Al2CuRh3 [#164] | r²SCAN | magnetic moment 0.0 μB/atom
Ni4GaGe [Pmc21] | r²SCAN | magnetic moment 0.0 μB/atom